Relaxed structures from a DFT study of interstitial H near the interface of amorphous Al2O3 on bixbyite In2O3(001)

They can include metastable forms and reference structures, such as a clean host or a free molecule. Learned potentials proposed many of the starting structures, and made any amorphous part.

A periodic cell (Al44HIn48O138, charge -1), relaxed in r2SCAN:
231
Lattice="10.1571 0 0 0 10.1571 0 0 0 26.5713" pbc="T T T"
O 9.586 3.22 0.014
O 8.782 6.316 0.002
O 6.44 4.043 0.108
O 1.463 1.238 0.265
O 1.94 4.488 0.262
O 3.794 9.586 0.298
In 2.675 7.865 0.936
In 7.853 2.697 1.084
In 0.058 4.947 1.099
In 7.588 7.78 1.102
In 0.175 9.859 1.09
In 5.271 0.602 1.178
In 2.672 2.775 1.29
In 5.333 5.455 1.256
O 9.241 1.254 2.146
O 1.171 6.443 2.135
O 6.271 9.115 2.105
O 4.173 4.071 2.245
O 3.983 6.833 2.314
O 8.693 4.136 2.492
O 6.774 6.367 2.518
O 9.035 8.67 2.481
O 1.695 9.167 2.459
O 3.664 1.343 2.573
O 6.463 1.762 2.596
O 1.337 3.666 2.717
In 7.776 0.143 3.312
In 2.632 5.278 3.303
In 0.454 7.771 3.641
In 5.496 7.784 3.645
In 9.933 2.676 3.677
In 4.898 2.687 3.756
In 2.641 0.162 3.996
In 7.762 5.237 4.051
O 1.316 1.71 4.836
O 6.417 3.685 4.834
O 9.084 6.816 4.807
O 3.985 8.729 4.768
O 8.701 1.27 4.895
O 3.63 4.153 4.911
O 1.708 6.367 4.887
O 6.761 9.201 4.85
O 6.291 6.449 5.232
O 1.226 9.115 5.234
O 4.075 1.346 5.296
O 9.177 4.039 5.269
In 0.125 0.501 6.221
In 2.658 2.715 6.216
In 7.754 2.7 6.233
In 5.195 4.905 6.233
In 0.136 5.59 6.215
In 2.648 7.784 6.216
In 7.731 7.785 6.2
In 5.204 9.97 6.207
O 6.315 1.363 7.191
O 1.243 4.053 7.209
O 4.077 6.444 7.202
O 9.157 9.121 7.183
O 1.697 1.285 7.587
O 6.773 4.129 7.563
O 8.708 6.365 7.555
O 6.39 8.751 7.625
O 3.623 9.206 7.552
O 9.093 1.729 7.657
O 4.001 3.667 7.679
O 1.317 6.817 7.655
In 7.733 0.165 8.404
In 2.662 5.244 8.432
In 0.484 2.701 8.763
In 5.55 2.705 8.774
In 4.846 7.793 8.75
In 9.928 7.786 8.758
In 2.66 0.165 9.105
In 7.753 5.247 9.09
O 6.4 6.827 9.84
O 6.773 1.278 9.947
O 4 1.728 9.929
O 9.1 3.663 9.867
O 1.311 8.756 9.889
O 8.703 9.213 9.943
O 1.701 4.123 9.985
O 3.618 6.379 9.966
O 6.356 4.062 10.306
O 9.177 6.433 10.334
O 4.075 9.149 10.321
O 1.236 1.36 10.363
In 5.182 0.528 11.329
In 2.668 2.675 11.346
In 7.771 2.705 11.278
In 0.124 4.873 11.299
In 5.235 5.604 11.278
In 2.669 7.816 11.298
In 7.714 7.79 11.284
In 0.106 9.989 11.311
O 4.129 4.027 12.162
O 6.271 9.129 12.241
O 1.224 6.422 12.329
O 9.161 1.362 12.376
O 6.412 1.811 12.639
O 8.741 4.11 12.636
O 6.791 6.358 12.608
O 1.344 3.642 12.748
O 4.019 6.87 12.683
O 9.086 8.759 12.651
O 1.675 9.181 12.662
O 3.619 1.294 12.841
In 7.659 0.122 13.445
In 2.723 5.261 13.371
In 0.397 7.723 13.802
In 4.916 2.725 13.866
In 9.984 2.716 13.917
In 5.512 7.731 13.937
In 7.861 5.298 14.151
In 2.57 0.048 14.282
O 3.807 4.234 14.8
O 8.914 6.968 14.87
O 6.98 8.938 14.898
O 4.162 9.019 15.005
O 1.064 1.394 15.057
O 6.709 3.561 15.091
O 8.681 1.113 15.2
O 5.813 1.215 15.196
O 2.125 6.28 15.221
O 9.331 4.153 15.329
O 6.101 6.135 15.261
O 1.115 8.887 15.438
Al 7.254 1.991 15.787
Al 8.006 8.053 15.964
Al 4.791 0.113 16.094
Al 10.144 0.152 16.081
O 3.354 1.151 16.234
Al 6.04 4.734 16.276
Al 3.054 4.913 16.272
O 1.595 3.855 16.387
Al 1.927 2.078 16.712
Al 0.052 4.76 16.715
Al 1.685 7.297 16.654
O 9.152 9.04 16.921
O 4.632 4.08 17.111
O 0.122 6.494 17.188
O 7.471 4.862 17.401
O 7.09 7.576 17.382
O 0.654 1.046 17.499
O 7.305 2.048 17.548
O 2.857 6.114 17.608
O 5.594 9.875 17.587
O 1.484 8.485 18.02
O 9.764 3.919 18.295
O 2.462 2.768 18.435
Al 8.008 3.448 18.422
Al 7.617 6.293 18.436
Al 9.887 8.093 18.367
Al 4.177 3.193 18.559
Al 5.872 8.271 18.598
Al 6.531 0.802 18.719
O 4.157 7.962 18.965
Al 0.784 0.656 19.234
Al 1.094 3.563 19.34
O 5.034 1.809 19.363
Al 3.308 6.173 19.392
O 6.24 6.593 19.429
Al 2.63 8.7 19.351
O 8.943 6.904 19.474
O 6.837 9.403 19.609
O 9.758 9.497 19.593
O 2.494 0.259 19.717
O 6.947 3.911 19.725
O 4.291 4.557 19.654
O 7.759 1.461 20.02
O 0.304 2.133 20.076
O 1.864 4.916 20.155
O 2.112 7.33 20.307
Al 5.956 5.326 20.625
Al 8.269 9.778 20.667
Al 3.949 1.004 20.763
Al 6.487 2.566 20.912
O 4.306 6.258 21.221
Al 8.626 6.721 21.309
Al 9.221 2.224 21.447
Al 3.727 4.237 21.428
O 3.12 2.49 21.48
Al 1.659 6.156 21.636
O 5.562 1.208 21.707
O 5.464 3.938 21.788
O 7.331 5.642 21.759
O 7.932 8.32 21.791
O 3.736 9.502 21.755
O 9.177 0.513 21.99
O 7.744 2.887 22.117
O 10.09 6.07 22.075
Al 4.001 7.731 22.194
O 0.117 3.398 22.256
O 2.464 4.683 22.608
Al 1.75 2.885 22.731
O 1.501 1.002 22.792
O 2.425 7.335 22.867
Al 6.99 4.208 23.101
Al 2.972 0.082 23.192
Al 6.997 8.271 23.349
Al 0.046 0.114 23.379
Al 5.833 1.169 23.456
Al 10.078 4.816 23.514
O 5.257 7.721 23.475
O 0.103 8.612 23.931
O 7.01 10.008 23.947
O 4.271 0.804 24.11
O 6.179 2.732 24.162
O 8.471 4.634 24.179
O 6.139 5.349 24.195
O 1.163 3.607 24.431
O 7.979 7.327 24.439
Al 1.754 7.793 24.507
O 2.448 9.429 24.613
O 0.768 6.11 24.658
O 9.569 1.078 24.785
H 2.239 1.777 24.844
Al 4.839 6.366 24.857
O 4.025 4.604 25.182
Al 2.263 5.052 25.207
Al 7.518 5.758 25.267
Al 8.009 0.337 25.364
O 3.133 6.851 25.447
Al 9.526 7.685 25.362
Al 5.228 3.328 25.517
Al 0.561 2.295 25.586
Al 3.146 0.632 25.684
O 5.999 6.745 26.28
O 8.637 9.105 26.286
O 4.222 2.084 26.442
O 0.896 8.16 26.355
O 6.992 1.138 26.502

A periodic cell (Al44HIn48O138, charge -1), relaxed in r2SCAN:
231
Lattice="10.1571 0 0 0 10.1571 0 0 0 26.5713" pbc="T T T"
O 9.646 3.244 0.007
H 9.552 0.892 0.111
O 6.571 4.068 0.082
O 2.002 4.579 0.289
O 3.919 9.478 0.342
In 2.666 7.798 0.917
In 7.946 2.676 1.139
In 0.096 4.985 1.066
In 7.581 7.765 1.105
In 0.167 9.875 1.098
In 5.33 0.594 1.237
In 2.732 2.803 1.186
In 5.355 5.436 1.227
O 1.19 6.467 2.144
O 4.22 4.051 2.219
O 6.315 9.117 2.155
O 3.995 6.81 2.31
O 9.284 1.329 2.353
O 1.696 9.201 2.391
O 3.663 1.355 2.541
O 8.753 4.193 2.49
O 6.775 6.362 2.513
O 9.052 8.687 2.456
O 6.494 1.769 2.636
O 1.397 3.64 2.685
In 2.652 5.264 3.284
In 7.813 0.161 3.381
In 0.46 7.785 3.633
In 5.499 7.781 3.644
In 9.984 2.74 3.742
In 4.908 2.694 3.753
In 2.643 0.185 3.971
In 7.774 5.247 4.048
O 3.985 8.743 4.749
O 6.432 3.695 4.841
O 9.093 6.835 4.806
O 1.339 1.722 4.865
O 3.646 4.159 4.904
O 1.719 6.369 4.876
O 6.766 9.201 4.873
O 8.702 1.268 4.997
O 6.301 6.457 5.232
O 1.234 9.13 5.202
O 4.088 1.352 5.282
O 9.183 4.062 5.292
In 0.138 0.506 6.244
In 2.679 2.722 6.225
In 5.206 4.913 6.23
In 0.151 5.612 6.217
In 2.658 7.792 6.198
In 7.738 7.791 6.21
In 5.209 9.979 6.207
In 7.758 2.709 6.26
O 6.307 1.369 7.209
O 1.252 4.063 7.211
O 4.083 6.451 7.196
O 9.172 9.121 7.196
O 3.625 9.211 7.545
O 1.708 1.294 7.597
O 6.775 4.139 7.573
O 8.716 6.369 7.56
O 6.396 8.758 7.634
O 9.097 1.737 7.702
O 4.009 3.677 7.681
O 1.327 6.835 7.65
In 7.737 0.172 8.411
In 2.666 5.254 8.429
In 4.848 7.798 8.746
In 0.492 2.713 8.772
In 5.55 2.71 8.782
In 9.933 7.79 8.764
In 2.663 0.168 9.107
In 7.758 5.253 9.096
O 6.399 6.829 9.84
O 4 1.734 9.933
O 9.104 3.676 9.879
O 1.313 8.761 9.893
O 8.703 9.216 9.949
O 6.773 1.28 9.957
O 1.706 4.134 9.99
O 3.619 6.386 9.964
O 6.356 4.066 10.312
O 9.181 6.441 10.34
O 4.074 9.152 10.32
O 1.238 1.365 10.37
In 5.181 0.531 11.328
In 2.666 2.679 11.348
In 7.772 2.708 11.279
In 0.125 4.879 11.305
In 5.233 5.606 11.277
In 2.668 7.819 11.299
In 7.711 7.793 11.283
In 0.104 9.995 11.309
O 4.128 4.03 12.166
O 6.265 9.129 12.238
O 1.223 6.425 12.338
O 9.161 1.365 12.378
O 6.411 1.812 12.64
O 8.739 4.113 12.64
O 6.787 6.361 12.607
O 4.014 6.869 12.682
O 9.081 8.764 12.651
O 1.668 9.183 12.661
O 3.611 1.295 12.843
O 1.342 3.644 12.754
In 7.655 0.122 13.437
In 2.722 5.263 13.378
In 0.387 7.73 13.8
In 4.91 2.725 13.86
In 9.979 2.717 13.918
In 5.505 7.73 13.933
In 7.853 5.296 14.15
In 2.556 0.05 14.281
O 3.797 4.223 14.806
O 8.906 6.966 14.867
O 6.97 8.94 14.89
O 4.148 9.017 14.995
O 1.053 1.396 15.071
O 6.702 3.554 15.083
O 8.672 1.109 15.198
O 5.795 1.212 15.19
O 2.134 6.274 15.234
O 9.325 4.149 15.332
O 6.085 6.122 15.254
O 1.103 8.889 15.438
Al 7.24 1.982 15.777
Al 7.996 8.055 15.953
Al 4.774 0.109 16.083
Al 10.133 0.155 16.088
O 3.339 1.143 16.246
Al 6.031 4.721 16.269
Al 3.049 4.905 16.279
O 1.588 3.85 16.4
Al 1.913 2.073 16.719
Al 0.043 4.753 16.718
Al 1.68 7.284 16.661
O 9.137 9.04 16.916
O 4.627 4.066 17.114
O 0.114 6.486 17.187
O 7.472 4.847 17.388
O 7.07 7.566 17.357
O 0.634 1.053 17.519
O 7.285 2.036 17.536
O 2.849 6.096 17.627
O 5.572 9.857 17.57
O 1.473 8.48 18.014
O 9.761 3.91 18.306
O 2.451 2.759 18.447
Al 7.999 3.429 18.412
Al 7.603 6.287 18.409
Al 9.873 8.102 18.355
Al 4.172 3.172 18.559
Al 5.852 8.253 18.574
Al 6.504 0.777 18.702
O 4.14 7.96 18.967
Al 0.763 0.673 19.26
Al 1.098 3.569 19.345
O 5.006 1.776 19.363
Al 3.332 6.177 19.399
O 6.212 6.561 19.391
O 8.914 6.919 19.45
Al 2.606 8.69 19.352
O 6.814 9.369 19.585
O 9.744 9.502 19.576
O 6.922 3.881 19.702
O 4.286 4.535 19.655
O 2.464 0.243 19.755
O 7.712 1.417 19.989
O 0.309 2.164 20.134
O 1.877 4.879 20.217
O 2.102 7.307 20.297
Al 5.954 5.29 20.595
Al 8.241 9.798 20.632
Al 3.949 0.989 20.778
Al 6.507 2.534 20.9
O 4.301 6.242 21.208
Al 8.586 6.754 21.272
Al 3.721 4.216 21.427
Al 9.3 2.243 21.548
O 3.12 2.464 21.499
Al 1.673 6.148 21.646
O 5.564 1.195 21.724
O 7.327 5.637 21.72
O 5.47 3.913 21.778
O 7.913 8.347 21.783
O 3.762 9.476 21.766
O 9.213 0.501 21.931
O 10.069 6.086 22.007
O 7.787 2.912 22.068
Al 4.016 7.699 22.199
O 0.182 3.385 22.433
O 2.514 4.667 22.669
Al 1.84 2.846 22.818
O 1.532 0.957 22.91
O 2.419 7.343 22.855
Al 6.973 4.19 23.076
Al 2.967 10.14 23.204
Al 0.027 0.059 23.333
Al 9.985 4.907 23.414
Al 6.994 8.261 23.36
Al 5.791 1.148 23.476
O 5.258 7.705 23.479
O 0.128 8.57 23.926
O 6.954 9.994 23.983
O 4.154 0.915 24.105
O 6.214 2.703 24.141
O 8.459 4.582 24.161
O 6.137 5.326 24.169
O 8.005 7.227 24.339
Al 1.767 7.713 24.538
O 9.483 1.118 24.579
O 1.591 3.197 24.579
O 0.856 5.882 24.553
O 2.539 9.345 24.66
Al 4.855 6.336 24.87
Al 2.332 4.879 25.16
O 4.12 4.561 25.296
Al 7.512 5.697 25.278
Al 8.031 0.344 25.396
O 3.156 6.798 25.419
Al 9.452 7.7 25.351
Al 0.459 2.18 25.587
Al 5.344 3.29 25.55
Al 3.303 0.494 25.738
O 8.477 8.979 26.187
O 6.025 6.728 26.263
O 0.88 8.046 26.292
O 1.792 1.279 26.446
O 4.35 2.028 26.435
O 7.02 1.166 26.535
O 8.795 6.291 26.538

A periodic cell (Al44HIn48O138, charge -1), relaxed in r2SCAN:
231
Lattice="10.1571 0 0 0 10.1571 0 0 0 26.5713" pbc="T T T"
O 7.046 1.16 0.013
O 6.677 4.102 0.039
O 9.655 3.165 0.06
O 1.996 4.637 0.164
O 3.832 9.425 0.387
In 0.127 5.018 0.971
In 2.481 7.836 0.97
In 2.781 2.893 1.115
In 5.214 5.442 1.075
In 7.55 7.731 1.128
In 7.904 2.739 1.157
In 5.282 0.56 1.272
In 0.091 9.998 1.316
O 4.226 4.065 2.228
O 1.107 6.474 2.194
O 6.275 9.1 2.166
O 9.246 1.342 2.28
O 3.911 6.814 2.259
O 8.768 4.202 2.496
O 6.679 6.318 2.472
O 1.668 9.176 2.54
O 3.652 1.367 2.552
O 6.482 1.772 2.648
O 1.409 3.658 2.634
O 8.986 8.706 2.552
In 2.623 5.281 3.286
In 7.744 0.165 3.406
In 5.438 7.744 3.619
In 9.998 2.783 3.711
In 0.426 7.788 3.709
In 4.883 2.705 3.751
In 2.654 0.195 4.008
In 7.737 5.252 4.015
O 6.413 3.699 4.841
O 9.054 6.823 4.829
O 3.975 8.73 4.769
O 8.709 1.299 4.942
O 1.322 1.744 4.855
O 3.625 4.171 4.907
O 1.702 6.368 4.908
O 6.73 9.2 4.89
O 6.275 6.46 5.219
O 4.074 1.359 5.304
O 9.17 4.07 5.283
O 1.227 9.142 5.278
In 0.121 0.528 6.24
In 2.664 2.737 6.228
In 7.75 2.722 6.242
In 5.193 4.919 6.229
In 0.126 5.609 6.233
In 2.646 7.794 6.224
In 7.707 7.792 6.213
In 5.196 9.978 6.217
O 6.308 1.378 7.202
O 1.242 4.072 7.224
O 4.079 6.457 7.212
O 9.146 9.137 7.193
O 1.7 1.31 7.601
O 6.772 4.15 7.573
O 8.702 6.385 7.572
O 3.621 9.219 7.562
O 9.089 1.754 7.686
O 4.002 3.686 7.686
O 1.315 6.833 7.673
O 6.386 8.764 7.65
In 7.731 0.182 8.407
In 2.663 5.263 8.439
In 0.487 2.722 8.773
In 5.554 2.724 8.777
In 4.844 7.806 8.759
In 9.925 7.81 8.761
In 2.662 0.185 9.108
In 7.753 5.266 9.1
O 4.004 1.751 9.937
O 9.109 3.693 9.884
O 6.401 6.843 9.853
O 1.313 8.777 9.893
O 6.78 1.3 9.953
O 1.706 4.146 10
O 3.621 6.395 9.978
O 8.704 9.236 9.954
O 6.36 4.08 10.319
O 9.183 6.456 10.346
O 4.074 9.17 10.328
O 1.242 1.383 10.374
In 5.189 0.547 11.322
In 2.671 2.698 11.35
In 7.784 2.728 11.278
In 0.134 4.901 11.309
In 5.244 5.627 11.287
In 2.672 7.837 11.3
In 7.72 7.808 11.287
In 0.11 10.01 11.307
O 4.133 4.051 12.173
O 6.274 9.148 12.235
O 1.234 6.444 12.343
O 9.177 1.389 12.38
O 6.422 1.831 12.627
O 6.803 6.378 12.622
O 8.759 4.131 12.657
O 4.024 6.894 12.691
O 9.092 8.78 12.656
O 1.68 9.208 12.659
O 1.364 3.668 12.771
O 3.622 1.325 12.851
In 7.669 0.149 13.423
In 2.736 5.285 13.389
In 4.934 2.763 13.84
In 0.406 7.752 13.801
In 9.995 2.744 13.929
In 5.512 7.752 13.937
In 7.886 5.321 14.169
In 2.559 0.087 14.277
O 3.884 4.302 14.818
O 8.937 6.986 14.891
O 6.981 8.97 14.87
O 4.158 9.065 15.004
O 1.077 1.441 15.093
O 6.742 3.577 15.066
O 8.692 1.127 15.191
O 5.812 1.265 15.174
O 2.135 6.299 15.232
O 6.113 6.149 15.265
O 9.376 4.175 15.368
O 1.116 8.931 15.422
Al 7.269 2.008 15.777
Al 8.007 8.09 15.93
Al 4.782 0.179 16.065
Al 10.151 0.186 16.091
Al 6.025 4.72 16.243
O 3.353 1.194 16.288
Al 3.112 4.954 16.29
O 1.655 3.903 16.436
Al 1.742 7.332 16.654
Al 1.922 2.115 16.759
Al 0.1 4.781 16.758
O 9.141 9.064 16.906
O 4.654 4.058 17.141
O 0.202 6.511 17.23
O 7.056 7.612 17.323
O 7.49 4.861 17.355
O 0.626 1.089 17.532
O 7.351 2.071 17.537
O 5.658 9.954 17.51
O 3.057 6.226 17.573
O 1.461 8.561 17.961
Al 9.864 8.104 18.322
Al 8.042 3.478 18.408
O 9.811 3.959 18.366
Al 7.487 6.295 18.363
O 2.438 2.789 18.505
Al 5.885 8.391 18.469
Al 4.168 3.185 18.592
Al 6.551 0.833 18.699
O 4.199 8.188 18.928
O 5.973 6.476 19.206
Al 0.753 0.67 19.265
Al 3.789 6.384 19.297
Al 2.591 8.723 19.284
O 5.026 1.785 19.371
O 8.79 6.948 19.39
Al 1.114 3.554 19.477
O 6.854 9.388 19.551
O 9.753 9.481 19.603
O 6.917 3.889 19.672
O 4.227 4.556 19.684
O 2.445 0.242 19.761
O 7.724 1.418 20.01
O 2.183 7.2 20.049
O 0.279 2.132 20.16
O 1.851 4.693 20.605
Al 5.918 5.259 20.581
Al 8.245 9.828 20.656
Al 3.954 0.958 20.79
Al 6.512 2.532 20.896
O 4.398 6.342 21.158
Al 8.511 6.796 21.208
Al 1.557 6.288 21.423
O 3.103 2.39 21.476
Al 3.656 4.164 21.463
Al 9.334 2.237 21.604
O 5.581 1.174 21.729
O 5.468 3.888 21.744
O 7.271 5.686 21.654
O 7.885 8.377 21.772
O 3.751 9.469 21.776
O 9.996 6.114 21.867
O 9.186 0.511 22.023
O 7.814 2.953 22.04
Al 4.025 7.702 22.206
O 0.251 3.356 22.474
O 2.339 7.348 22.654
Al 1.928 2.79 22.902
O 1.508 0.915 22.962
O 2.914 4.401 23.039
Al 6.938 4.165 23.063
Al 2.929 10.078 23.228
Al 9.94 4.903 23.293
Al 0.012 0.044 23.432
Al 7.005 8.259 23.362
Al 5.743 1.119 23.484
O 5.28 7.731 23.463
O 0.094 8.536 23.944
O 6.933 9.984 24.001
O 4.114 0.862 24.125
O 6.206 2.671 24.135
O 8.439 4.587 24.105
O 6.115 5.306 24.131
O 0.933 5.74 24.29
O 7.995 7.223 24.356
Al 1.743 7.533 24.435
O 1.645 3.092 24.627
O 2.508 9.238 24.666
O 9.512 1.026 24.803
Al 4.916 6.371 24.814
Al 2.468 4.816 24.964
O 3.209 6.631 25.052
Al 7.499 5.659 25.282
Al 7.963 0.294 25.418
Al 9.446 7.689 25.387
Al 0.519 2.206 25.617
Al 5.428 3.22 25.615
O 4.26 4.537 25.644
Al 3.249 0.441 25.767
O 0.953 7.504 26.125
O 6.037 6.768 26.221
O 8.479 8.982 26.254
O 4.413 1.949 26.449
H 0.719 9.585 26.409
O 1.834 1.368 26.512
O 8.754 6.262 26.544

A periodic cell (Al44HIn48O138, charge -1), relaxed in r2SCAN:
231
Lattice="10.1571 0 0 0 10.1571 0 0 0 26.5713" pbc="T T T"
O 6.557 4.095 0.057
O 1.933 4.451 0.167
O 3.909 9.482 0.301
In 2.676 7.775 0.947
In 7.88 2.717 1.137
In 0.11 4.949 1.085
In 0.193 9.872 1.148
In 7.628 7.75 1.181
In 5.307 0.562 1.293
In 2.721 2.827 1.264
In 5.37 5.455 1.27
O 9.306 1.28 2.107
O 1.221 6.459 2.097
O 6.329 9.098 2.143
O 4.229 4.042 2.214
O 4.02 6.81 2.313
O 1.743 9.176 2.381
O 3.666 1.35 2.525
O 8.752 4.159 2.47
O 6.809 6.342 2.528
O 9.09 8.675 2.479
O 6.514 1.763 2.62
O 1.371 3.686 2.662
In 2.685 5.279 3.339
In 7.829 0.144 3.371
In 9.994 2.707 3.711
In 0.497 7.761 3.667
In 5.522 7.769 3.7
In 4.935 2.697 3.786
In 2.677 0.17 4.003
In 7.808 5.238 4.081
O 1.37 1.728 4.827
O 6.463 3.693 4.839
O 9.117 6.825 4.808
O 4.003 8.742 4.762
O 8.761 1.292 4.885
O 3.675 4.158 4.905
O 1.738 6.375 4.883
O 6.793 9.205 4.869
O 6.334 6.453 5.245
O 1.256 9.129 5.199
O 4.111 1.353 5.273
O 9.228 4.048 5.267
In 0.171 0.509 6.239
In 2.7 2.724 6.241
In 0.172 5.601 6.245
In 2.682 7.8 6.234
In 7.771 7.795 6.23
In 5.238 9.989 6.229
In 7.792 2.715 6.256
In 5.236 4.922 6.26
O 6.346 1.382 7.2
O 1.283 4.065 7.229
O 4.113 6.461 7.214
O 9.204 9.133 7.195
O 1.733 1.297 7.593
O 6.813 4.145 7.579
O 8.751 6.375 7.569
O 6.429 8.768 7.642
O 3.656 9.229 7.559
O 9.13 1.744 7.661
O 4.037 3.681 7.687
O 1.359 6.835 7.666
In 7.771 0.181 8.415
In 2.7 5.26 8.454
In 0.515 2.719 8.778
In 5.585 2.722 8.789
In 4.883 7.81 8.763
In 9.97 7.803 8.774
In 2.695 0.188 9.119
In 7.79 5.264 9.106
O 9.14 3.689 9.891
O 6.437 6.841 9.852
O 1.346 8.778 9.913
O 6.814 1.297 9.96
O 4.032 1.76 9.962
O 1.738 4.147 10.024
O 3.656 6.392 9.994
O 8.738 9.234 9.962
O 6.385 4.077 10.335
O 4.105 9.168 10.337
O 1.268 1.387 10.382
O 9.218 6.458 10.357
In 5.222 0.544 11.32
In 7.816 2.727 11.282
In 0.171 4.909 11.319
In 5.272 5.626 11.289
In 2.695 7.836 11.308
In 7.747 7.806 11.284
In 0.134 10.013 11.311
In 2.692 2.702 11.369
O 4.157 4.06 12.227
O 6.297 9.145 12.248
O 9.21 1.39 12.403
O 1.261 6.446 12.377
O 6.455 1.823 12.64
O 6.825 6.379 12.625
O 8.798 4.133 12.663
O 4.043 6.905 12.709
O 9.105 8.784 12.674
O 1.687 9.205 12.69
O 1.421 3.678 12.834
O 3.638 1.335 12.884
In 7.697 0.15 13.426
In 2.778 5.308 13.425
In 4.96 2.775 13.824
In 0.41 7.757 13.812
In 10.017 2.744 13.926
In 5.534 7.784 13.917
In 7.912 5.332 14.161
In 2.568 0.086 14.282
O 4.068 4.464 14.896
O 8.951 6.991 14.92
O 6.976 9.008 14.897
O 6.74 3.598 15.045
O 4.159 9.068 15.027
O 1.07 1.417 15.118
O 8.688 1.131 15.227
O 5.8 1.3 15.201
O 6.203 6.245 15.287
O 2.112 6.275 15.283
O 9.367 4.16 15.375
O 1.131 8.902 15.489
Al 7.268 2.034 15.776
Al 7.958 8.062 15.936
Al 4.779 0.195 16.066
Al 10.122 0.166 16.102
Al 5.887 4.747 16.119
O 3.354 1.206 16.312
Al 3.095 4.989 16.328
O 1.664 3.896 16.452
Al 0.096 4.79 16.733
Al 1.709 7.365 16.672
Al 1.902 2.087 16.752
O 9.116 9.036 16.921
O 4.622 4.075 17.182
O 7.379 4.884 17.335
O 0.185 6.503 17.261
O 7.016 7.661 17.376
O 0.603 1.065 17.547
O 5.615 9.986 17.543
O 7.314 2.081 17.552
O 3.046 6.262 17.616
O 1.415 8.523 18.067
O 9.741 3.939 18.314
Al 9.812 8.069 18.333
Al 7.958 3.534 18.358
Al 7.402 6.297 18.359
O 2.405 2.735 18.511
Al 5.829 8.433 18.485
Al 4.117 3.186 18.583
Al 6.527 0.861 18.707
O 4.161 8.219 19
O 5.902 6.476 19.234
Al 0.706 0.639 19.267
Al 3.797 6.394 19.314
O 4.992 1.813 19.412
Al 1.028 3.52 19.38
O 8.732 6.91 19.413
Al 2.537 8.687 19.389
O 6.782 9.418 19.593
O 9.69 9.462 19.627
O 6.886 3.899 19.699
O 4.18 4.55 19.697
O 2.393 0.232 19.819
O 7.69 1.435 20.058
O 0.231 2.117 20.161
O 2.227 7.178 20.229
O 1.749 4.652 20.468
Al 5.894 5.262 20.608
Al 8.185 9.804 20.655
Al 3.908 0.959 20.773
Al 6.428 2.542 20.904
O 4.401 6.32 21.214
Al 8.526 6.767 21.23
Al 3.594 4.16 21.405
Al 9.185 2.241 21.519
O 3.07 2.388 21.55
Al 1.643 6.108 21.561
O 5.51 1.174 21.745
O 7.269 5.664 21.682
O 5.387 3.905 21.775
O 7.85 8.347 21.794
O 3.694 9.465 21.797
O 9.086 0.519 22.005
O 10.023 6.116 21.966
O 7.705 2.947 22.086
Al 3.991 7.701 22.207
O 0.097 3.337 22.501
Al 1.775 2.801 22.791
O 2.549 4.621 22.794
O 2.365 7.328 22.811
O 1.426 0.899 22.929
Al 6.888 4.213 23.08
Al 2.876 10.138 23.192
Al 9.897 4.918 23.348
Al 10.066 0.057 23.361
Al 6.919 8.279 23.36
Al 5.715 1.149 23.486
O 5.189 7.767 23.52
O 0.105 8.56 23.93
O 6.902 10.011 23.994
O 4.093 0.804 24.141
O 6.121 2.711 24.143
O 8.391 4.655 24.141
O 6.105 5.404 24.129
O 7.939 7.356 24.427
O 0.859 5.768 24.487
Al 1.695 7.45 24.487
O 1.683 3.027 24.564
O 2.391 9.361 24.727
O 9.48 1.035 24.768
Al 4.824 6.343 24.896
Al 2.357 4.729 25.04
H 1.503 9.417 25.134
O 4.133 4.566 25.312
Al 7.46 5.757 25.29
Al 7.913 0.363 25.4
O 3.137 6.799 25.378
Al 9.401 7.786 25.407
Al 0.469 2.224 25.581
Al 5.316 3.284 25.592
Al 3.308 0.581 25.812
O 0.892 8.028 26.217
O 6.011 6.734 26.267
O 8.615 9.163 26.317
O 4.254 2.043 26.431
O 1.615 1.133 26.49
O 6.925 1.217 26.505
O 9.586 3.213 26.533
O 8.795 6.344 26.524
